First-principles data

Calculations on a complex of Sn at the Hf position and W at the Hf position in monoclinic HfO2 (P21/c) (in its lowest form at each charge) with r²SCAN (remark: not checked against measurements) yield an Ω_rel for q = +2 with EF at the valence-band maximum of -3.7 Å^3, a charge-state +2 relaxation volume, Fermi level pinned to the conduction band edge of -1.9 Å^3, a strain derivative of the defect formation energy, dE_f/dε, for biaxial tension in the (001) plane, q = +2, EF at the VBM of 185 meV/% and a ∂E_form/∂ε for [100] uniaxial loading with free lateral relaxation, tensile strain positive, charge +2, Fermi energy at the VBM of 101 meV/%. With r²SCAN, we obtain for an O atom (bonded to 1 In, 1 Ga and 1 Zn; 2.68 Å from the defect) at an O vacancy holding one H (charge +1; as H on metal; the missing O was bonded to 1 In, 1 Ga and 2 Zn; nearest metals Zn at 1.9 Å, Zn at 1.9 Å, In at 2.2 Å, Ga at 2.5 Å and Ga at 3.6 Å) in amorphous In-Ga-Zn-O (In:Ga:Zn = 1:4:1) (remark: not checked against measurements; a learned potential made the glass; without the cell's charged background, about 0.2 eV higher per unit of positive charge; with the core hole its sign may differ) an O 1s BE shift (initial state only) vs. mean O BE of the defect-free film of 0.09 eV and a ΔEB(O 1s, initial state) with respect to the same site in the defect-free cell of 0.06 eV. With HSE, we obtain for Ca on Ga's site next to Mg on Ga's site in wurtzite GaN (P63mc) (charge -1, spin 1/2, about Cs symmetry, nucleus: Ga with 4 N at 1.90 to 1.97 Å, 3.43 Å from the atom with the most spin, mean of 2 alike) a ⁶⁹Ga nuclear quadrupole coupling eQV_zz/h of -12.7 MHz, an EFG asymmetry parameter η of 0.70, an integrated spin magnetization in the atom's Voronoi volume of -0.001 electrons and a p-projected spin magnetization within the atom's PAW sphere of -0.001 electrons. With DD-RSH-CAM, we obtain for interstitial Ru in ordered AlSb0.75As0.25 (P-43m) (an ordered alloy) (remark: a lower state may be missing; a charge may not be stable; this method missed its lab check) a highest stable charge state of 2 e. With r2SCAN+rVV10, we obtain for one Nb atom on free-standing monolayer 1H-WSe2 with O in place of one Se of the upper face (where it lands from below) (remark: this method missed its lab check) an out-of-plane position relative to the sheet center plane of -3.18 Å. Calculations on the reaction Ru(C6H6)(chd)(g) + Al(C2H5)3(g) → RuAl(s) + 2 C6H6(g) + 3 C2H4(g) + 5/2 H2(g) (chd: 1,3-cyclohexadiene) with rev-vdW-DF2 (remark: this method missed its lab check, putting depositions too far uphill) yield a reaction energy (electronic) of 0.36 eV, a reaction free energy at 200 °C with each gas at 1 bar of -3.69 eV, a reaction free energy at 300 °C with each gas at 1 bar of -4.40 eV and a reaction free energy at 400 °C with each gas at 1 bar of -5.11 eV. Calculations on the reaction Zr-O + H2 → Zr-H + H-O of one molecule with one Zr-O bond in non-crystalline Zr2Al2O7 (at one 2 Å bond picked for a low product, with the attacked Zr bonded to 6 O, and the leaving O to 3 Zr at angles of 103° and 126° to the bond, before the molecule comes) with r2SCAN+rVV10 (remark: a learned potential made the glass) yield a Bader atomic charge Q of the attacked zirconium centre of 2.61 e and a net Bader charge on the departing O of -1.29 e. Calculations on [WF2(OH)2(H2O)2] in water (distorted octahedral, triplet) with ωB97M-V/SMD//B3LYP-D4 with no outer waters yield an E(HOMO) of -7.375 eV, an E_LUMO (possibly a diffuse state) of 0.611 eV, a continuum solvation free energy ΔG_solv of -208.0 kJ/mol and a dipole magnitude of 16.77 D. Calculations on the solution-phase equilibrium C2H4NO2⁻ + [Co(C2H4NO2)(H2O)4]²⁺ ⇌ [Co(C2H4NO2)2(H2O)2]⁺ + 2 H2O (solvent: water) (ligand, in any protonation state: glycinate) with r2SCAN-D4/SMD//B3LYP-D4 with 12 explicit outer waters (remark: the same calculation in ωB97M-V/SMD missed its lab check; the method's mean absolute error on like measurements is 2.9 log units) yield a binding constant expressed as log10 K at 25 °C of 11.8. Calculations on a Ga atom (neighbours O at 1.81, 1.82 and 1.83 Å; H at 1.68 Å; nearest metal Ga at 2.96 Å; 1.68 Å from the defect) at an O vacancy holding one H (charge +1; as H on metal; the missing O was bonded to 3 Ga; nearest metals Ga at 1.9 Å, Ga at 1.9 Å, Ga at 2.2 Å, Ga at 3.2 Å and Ga at 3.4 Å) in amorphous Ga2O3 (a-Ga2O3) with r2SCAN ΔSCF (remark: not checked against measurements; a learned potential made the glass; without the cell's charged background, about 0.2 eV higher per unit of positive charge) yield a Ga 2p core-level shift (CLS) from the mean Ga binding energy in the pristine film of 0.18 eV. With PBEsol on r2SCAN geometries, we obtain for the recoil ejection of MgF4 from the surface of initially clean MgO(100) in which O is replaced by 2 F, 8.5 per square nanometre (kick along the outward normal to the group MgF4 as a whole with ligands that it shared with its neighbours, which has 1 Mg-O and 6 F-Mg bonds to the surface and whose Mg is outermost, 1.41 nm² cell at 0 K) (remark: not checked against measurements; may be of another electronic state than r2SCAN's) an E_removal (neutral MgF4 to infinite separation, unrelaxed) of 17.32 eV. Calculations on Cl on C's site next to Ti on Si's site in 4H-SiC (P63mc) (4H polytype, charge 0, spin 1/2, on the quasi-cubic site of C and the quasi-cubic site of Si, about Cs symmetry) with PBEsol on HSE06 geometries (remark: the ground state is unsure) yield a sum of C atomic spin populations of 0.17 electrons, a sum of Cl atomic spin populations of 0.04 electrons, a sum of Si atomic spin populations of 0.20 electrons and a sum of Ti atomic spin populations of 0.59 electrons. With PBEsol on rescaled r2SCAN geometries, we obtain for a freestanding (110) thin film (t = 1.11 nm) of TaC (Fm-3m) (7 atomic layers) (remark: not checked against measurements) a per-atom excess energy E_exc vs. bulk (0 K) of 0.447 eV atom⁻¹ and an excess energy normalized by the nominal surface area at 0 K of 3.59 J m-2. Calculations on the elementary step NH3* ⟶ NH2* + H* on an Ir(111) surface precovered with hexafluoroacetylacetonate at 1.9 nm⁻² (1.61 nm² cell, hfac: hexafluoroacetylacetonate) with RPBE//rev-vdW-DF2 (remark: the layer rearranges into a higher form than its reference, and a lower one may exist) yield a reverse activation barrier from the separately adsorbed products of 0.77 eV. Calculations on the reaction HCl(g) → HCl(surface, split or whole) on Ge(111) bearing one H per top Ge atom, following adsorption of 3.2 HCl per nm² (1.25 nm² cell) with HSE06//r2SCAN+rVV10 (remark: r2SCAN+rVV10 missed its lab check on metals; a rebuilt layer, which a real surface needn't reach) yield an avg. reaction energy, zero to current coverage of -0.09 eV and a mean differential reaction energy over the coverage step from 2.4 per nm² to this coverage of -0.23 eV. With ωB97X-D3(BJ), we obtain for the gas-phase ligand exchange Cu(dmap)2 + BCl3 → Cu(dmap)Cl + BCl2OCH(CH2N(CH3)2)(CH3) (dmap: 1-dimethylamino-2-propoxide) an entropy of activation at 298 K and 1 bar (doublet pathway, from separated reactants) of -185.4 J/(mol K) and a ZPE(TS) − ΣZPE(isolated reactants) for the doublet path of 8.6 kJ/mol. With r²SCAN, we obtain for an O atom (bonded to 4 Zn; 2.46 Å from the defect) at an O vacancy holding one H (charge -1; as H on metal; the missing O was bonded to 2 In and 2 Zn; nearest metals In at 1.4 Å, In at 2.3 Å, Zn at 2.4 Å, Zn at 3.1 Å and Zn at 3.1 Å) in amorphous In-Ga-Zn-O (In:Ga:Zn = 2:1:3) (remark: not checked against measurements; a learned potential made the glass; it may ionize in a larger cell; metals trap two of the electrons, and in HSE06 such forms are almost never as stable as charge +1; without the cell's charged background, about 0.2 eV higher per unit of positive charge; with the core hole its sign may differ) an O 1s BE shift (initial state only) vs. mean O BE of the defect-free film of 0.23 eV and a ΔEB(O 1s, initial state) with respect to the same site in the defect-free cell of -0.23 eV. With r2SCAN with half a core hole, we obtain for an O atom (of a hydroxyl; neighbours Ga at 1.88 Å (which has 4 O), Ga at 1.96 Å (4 O); H at 0.991 Å; 0.99 Å from the defect) at interstitial H (charge +1; as a hydroxyl; nearest metals Ga at 2.4 Å, Ga at 2.4 Å, In at 2.9 Å, In at 3.1 Å and Ga at 3.1 Å) in amorphous In-Ga-Zn oxide (In:Ga:Zn = 2:2:1) (remark: such values missed their lab check; a learned potential made the glass) a ΔE_onset (O K-edge XAS, relative to the same atom without the defect) of 2.34 eV and an O K-edge absorption centroid shift relative to the same atom without the defect of 1.38 eV. With HSE, we obtain for interstitial Cl near the interface of HfO2/SiO2 on Si(001) (model 2) (1.7 Å into the amorphous SiO2 from interface 4, the lower (001) face of Si against SiO2, bonded to 1 Si at charge +1, bonded to 1 Hf + 1 Si at charge -1) (remark: one site in one model; shallow levels aren't counted; its rebonding leaves an atom further out short of a bond; its depth differs with its charge) a thermodynamically stable charge state with the Fermi level at the Si valence band maximum of 1 e and a defect charge state with the Fermi level at the Si conduction band edge of -1 e. Calculations on a Ga atom (neighbours O at 1.89, 1.89, 1.99, 2.04 and 2.06 Å; nearest metal Ga at 2.82 Å; 2.1 Å from the defect) at an O vacancy with one H 3.0 Å away (charge 0; as H on metal; the missing O was bonded to 2 Ga and 2 Zn; the metals nearest to the vacant site are Ga at 1.9 Å, Zn at 2.1 Å, Ga at 2.1 Å, Zn at 3.2 Å and Ga at 3.2 Å) in a-Ga-Zn-O (cation ratio Ga:Zn = 2:1) with r²SCAN (remark: a learned potential made the glass; this form is never the stable one in HSE06) yield an atomic s spin population ρs in the PAW sphere of 0.004 electrons, a p-projected spin density integrated over the atomic PAW sphere of 0.004 electrons and a spin-up minus spin-down d occupation in the atom's PAW sphere of 0.002 electrons. Calculations on Cd at the Al position in AlSb (in the growth that favours it most, with chemical potentials relative to the elements of -0.16 eV for Cd and -0.48 eV for Al) with r2SCAN+rVV10 with HSE06 band edges (remark: not checked against measurements) yield a formation energy at the VBM for charge state -1 of 1.14 eV and a midgap formation energy of 0.26 eV. Calculations on the reaction O-H* + ZrCp(NMe2)3 → O-Zr(C5H5)(NMe2)2* + HNMe2 (first ligand exchange) on chlorinated α-Al2O3(0001), with 5.1 terminal Cl and 5.1 bridging OH per nm² (1.37 nm² cell) with transition-state theory on HSE06-D3(BJ)//r2SCAN+rVV10 (remark: r2SCAN+rVV10 missed its lab check on barriers; a higher saddle may lie on the way; a lower path may exist; the saddle covers only a later part of the step) yield a base-10 logarithm of the rate constant (s⁻¹) at 100 °C, with an intermediate as the initial state of -49.4, a base-10 logarithm of the rate constant (s⁻¹) at 200 °C, with an intermediate as the initial state of -36.2, a base-10 logarithm of the rate constant (s⁻¹) at 300 °C, with an intermediate as the initial state of -27.6 and a base-10 logarithm of the rate constant (s⁻¹) at 400 °C, with an intermediate as the initial state of -21.6. Calculations on an O atom (bonded to 4 In; 3.10 Å from the defect) at interstitial H (charge -1; as a hydroxyl; nearest metals In at 2.4 Å, In at 2.6 Å, Zn at 2.7 Å, Zn at 2.7 Å and In at 2.8 Å) in amorphous In-Zn oxide (In:Zn = 2:1) with LAK on r2SCAN geometries (remark: such values missed their lab check; a learned potential made the glass; it may ionize in a larger cell; metals trap two of the electrons, and in HSE06 such forms are almost never as stable as charge +1; the sign means little, as η is near 1) yield a ¹⁷O quadrupole coupling constant (C_Q) of -2.15 MHz. With r²SCAN, we obtain for an O atom (bonded to 3 In; 2.71 Å from the defect) at an O vacancy with one H 2.1 Å away (charge -1; as H on metal; the missing O was bonded to 3 In; the metals nearest to the vacant site are In at 1.7 Å, In at 1.8 Å, In at 2.2 Å, In at 3.6 Å and In at 3.9 Å) in a-In-Zn-O (cation ratio In:Zn = 5:1) (remark: not checked against measurements; a learned potential made the glass; the structure isn't a minimum in HSE06; metals trap two of the electrons, and in HSE06 such forms are almost never as stable as charge +1; without the cell's charged background, about 0.2 eV higher per unit of positive charge; with the core hole its sign may differ) an O 1s BE shift (initial state only) vs. mean O BE of the defect-free film of -0.19 eV and a ΔEB(O 1s, initial state) with respect to the same site in the defect-free cell of 0.24 eV. Calculations on a complex of N at the P position and a missing P atom in GaP (charge +3, Cs symmetry) with RPBE at r2SCAN's lattice yield a shortest N–Ga bond length at the defect (64-site supercell, single k-point) of 1.961 Å. With rev-vdW-DF2, we obtain for the reaction HBr* → Br* + H* on Al-terminated Al3Ti(110) precovered with 8.6 Br per nm² (1.4 nm² cell) (remark: this method missed its lab check on clean surfaces' barriers; the surface itself rearranges; the layer rearranges into a lower form than its reference; the layer has a lower arrangement that the search missed; counts from the reactant's rearranged layer; may include a further rebuilding of the surface) an intrinsic activation energy of the surface step, from the adsorbed reactant of 0.93 eV. With HSE06 on r2SCAN+rVV10 geometries, we obtain for a bilayer of α-In2Se3-type Al2Se3 (fourfold side down) in AbBcA BcCaB stacking (sites lettered from the bottom, anions in capitals) (remark: not checked against measurements) a calculated electronic band gap of 0.46 eV. With DD-r2SCAN, we obtain for Cu on Ti's site in anatase TiO2 (I41/amd) (net spin 3 μB at charge 0 and 2 μB at charge -1) (remark: the same atoms are lower as another defect; the host itself traps this carrier about as well) an ε(0/-1) − Ev of 1.02 eV and an Ec − ε(0/-1) of 2.96 eV. With TASK, we obtain for oxygen vacancy with incorporated sulfur near the interface between amorphous HfO2 and the amorphous In2O3 beneath it (1.0 Å into the amorphous HfO2 from interface 1) (remark: one site in one model; a metastable level in HSE06; its depth differs with its charge; the same calculation in HSE06 missed its lab check) an Et − Ev (+4/+3), a-In2O3 of 0.74 eV. Calculations on the reaction Te-O + H2O → Te-OH + H-O of one molecule with one Te-O bond in amorphous TeO2 (at one 2.02 Å bond picked as typical, with the attacked Te bonded to 4 O, and the leaving O to 2 Te at an angle of 119° to the bond, in the product) with r2SCAN+rVV10 (remark: a learned potential made the glass; the attacked bond doesn't fully break) yield a r(Te_attacked–O_leaving) of 2.25 Å, an interatomic distance from the attacked Te center to the O of the reacting molecule of 1.94 Å, a distance between the O of the molecule and the transferred H of 3.20 Å and a leaving O–transferred H separation of 1.00 Å. Calculations on the reaction HF* → F* + H* on Si-terminated Mo3Si(110) precovered with 8.9 F per nm² (1.35 nm² cell) with rev-vdW-DF2 (remark: not checked against measurements; the surface itself rearranges) yield a reaction energy with each species adsorbed separately of -0.41 eV. Calculations on Ti(CH3O)3I + CH3OH → Ti(CH3O)4 + HI (gas-phase protonolysis) with collision-limit rate theory on ωB97M-V//ωB97X-D3(BJ) (remark: this method missed its lab check on rates; no saddle was found, and the real rate may be far lower; a second search found a slower path, over a saddle) yield a log10 of an upper bound on the fraction of collisions that lead to reaction at 100 °C in the high-pressure limit of -3.9, a log10 of an upper bound on the fraction of collisions that lead to reaction at 200 °C in the high-pressure limit of -3.3, a log10 of an upper bound on the fraction of collisions that lead to reaction at 300 °C in the high-pressure limit of -2.9 and a log10 of an upper bound on the fraction of collisions that lead to reaction at 400 °C in the high-pressure limit of -2.6.